{"compound": "ordered MgS0.5Se0.5", "space_group": "P4/mmm", "method": "rSCAN", "remark": "doubtful: it includes the strain energy of another functional's geometry", "E − E(Pmmn ordering) [meV/atom]": 10.68}
{"compound": "MoNbS4", "space_group": "Amm2", "method": "HSE06+D3(BJ)", "remark": "doubtful: it includes the strain energy of another functional's geometry", "E − E(Pmmn ordering) [meV/atom]": 6.833}
{"compound": "ordered PtGe0.5Sn0.5", "space_group": "Amm2", "method": "PET-OMat-S (machine-learned potential)", "E − E(Pmmn ordering) [meV/atom]": 25.10}